Computed values

FrAmSe2 (#166) by r²SCAN+rVV10 -> N(E_F) with SOC 0.70 per eV per atom